First-principles data

Within HSE06, orthorhombic CsPbI2Br (Cmc2_1) (remark: doubtful: it includes the strain energy of another functional's geometry) is found to have an energy of mixing from CsPbI3 and CsPbBr3 in the Cmcm structure of 12.74 meV/atom.